Computed values

- unsaturated bond on a Ga atom bonded to three As atoms, close to the interface of HfO2 on GaAs(110), 1.0 Å into the GaAs from interface 1, the upper (110) face of GaAs against HfO2, total charge 0, reaction: Ga• + H2 → Ga-H + H: r2SCAN+rVV10 (remark: one path at one site in one model; the H2 is bound to the site; the released atom ends up bonded, not free; not checked against measurements) energy of the initial state relative to the neutral dangling bond alone and H2 in the gas 0.21 eV, energy of the transition state relative to the neutral dangling bond alone and H2 in the gas 0.92 eV, reaction energy from separated reactants to separated products 1.48 eV
- antipolar orthorhombic (Pbca) HfO2 with Al on 12.5% of the cation sites and compensating vacancies on 3.12% of the O sites, with the dopants filling adjacent cation planes in turn, normal to the polar phase's b axis, fully relaxed Hf28Al4O62 supercell: LDA (remark: not checked against measurements) energy relative to the polar Pca21 phase 1.9 meV per formula unit
- bare Ru(0001), reaction C6H18NSi2* + H2O → SiMe3(NHSiMe3) + OH* at a full inhibitor layer of hexamethyldisilazane (bound by SiMe3(NHSiMe3) → Si2C6H18N* + ½ H2; 1.9 per nm²), 1.57 nm² cell, gas at 10 Pa: transition-state theory on rev-vdW-DF2//r2SCAN+rVV10 (remark: r2SCAN+rVV10 missed its lab check on layers' densities and losses; the loss may only thin the layer) log10 of the net rate per site in s⁻¹, ignoring competing reactions (150 °C) -2.8, log10 of the net rate per site in s⁻¹, ignoring competing reactions (250 °C) -2.1, log10 of the net rate per site in s⁻¹, ignoring competing reactions (350 °C) -1.5, log10 of the net rate per site in s⁻¹, ignoring competing reactions (450 °C) -1.1
- amorphous TiO2 with 4.1 OH per nm², carrying the product of O-H* + Ru(EtCp)2 → O-Ru(EtCp)* + EtCpH, H2 adsorbed, 1.46 nm² cell: r2SCAN+rVV10 (remark: not checked against measurements; includes a rearrangement of the surface; one patch of a glass that a learned potential made; the adsorbed molecule has a nearly broken bond) molecular adsorption energy (negative if bound) -0.34 eV
- gas-phase dissociation SnH(OMe)2 → Sn(OMe)2 + H: r2SCAN-D4//ωB97X-D3(BJ) (remark: not checked against measurements) bond dissociation energy at 0 K 1.02 eV
- α-Al2O3, silicon-for-aluminum substitution adjacent to an aluminum monovacancy, ground-state configuration in each charge state: DD-r2SCAN (remark: the supercell may bias an open shell's anisotropy; not checked against measurements) slope of the formation energy with tensile biaxial strain in the (001) plane (charge 0) 82 meV/%, slope of the formation energy with tensile strain under uniaxial stress along [100] (charge 0, minimum over orientations) 13 meV/%, slope of the formation energy with tensile strain under uniaxial stress along [100] (charge 0, maximum over orientations) 42 meV/%
- H3PO4-assisted hydrolysis of the B-O bond in B(OH)2-OSi(OH)3 (a borosilicate glass cluster model) in aqueous solution, explicit solvation by 3 further H2O, 1 mol dm⁻³ etchant, by an associative mechanism: ωB97M-V/C-PCM//B3LYP-D4 (remark: this method missed its lab check; in ωB97M-V/SMD it lies below a neighboring minimum, so is no barrier from that side) Gibbs energy of the second transition state relative to the separated reactants (2 H transfers, 25 °C) 53.3 kJ/mol, Gibbs energy of the third transition state relative to the separated reactants (B-O breaks, 25 °C) 54.5 kJ/mol
- hydroxylated (0001) surface of wurtzite ZnO with 5.6 bridging OH groups per nm², surface Zn atom (bonded to 3 O, and to F of the adsorbate; 1.2 Å below the adsorbate-free surface's top heavy atom) beside reacted HF (split into F (on Zn) and H (on O)), adsorption density 0.92 nm⁻²: HSE06 ΔSCF on r2SCAN+rVV10 geometries (remark: its lab check passed, but had no case like this; the slab has an unscreened polarization field; the slab's own field lowers the top's lines by roughly 0.2 eV against the substrate's; its calibration, in a metal, may not carry over; other products may be lower) core-level Zn 2p3/2 binding energy (from the vacuum level of the adsorbate-free surface, calibrated to one measured line) 1024.33 eV